Simulation summary

LaRuIrB2 (lanthanum ruthenium iridium boride) [I-4m2]; PET-OMat-S (machine-learned potential); shear modulus (VRH average) 72.11 GPa; Hill Young's modulus EH 181.7 GPa; single-crystal elastic constant C11 296.1 GPa; single-crystal elastic constant C12 104.3 GPa; single-crystal elastic constant C13 45.45 GPa; single-crystal elastic constant C33 193.3 GPa
In3Ga5Sb8 [P3m1], neutral In vacancy (site 3 of 3), 48-atom cell, from the pure elements; r²SCAN+D4; ΔEf 2.04 eV
ScRhAs (scandium rhodium arsenide) [P-62m], (10-10) slab, 11.4 Å thick film; HSE03; electronic DOS in a window of about ±0.2 eV centered on the Fermi energy 0.554 states/eV per atom
BaZnO2 [Pna21], (010) surface, 7.3 Å film; HSE06; average distance from each atom to its closest neighbor 2.054 Å; film thickness (nucleus to nucleus) 5.987 Å; smallest interatomic separation 1.852 Å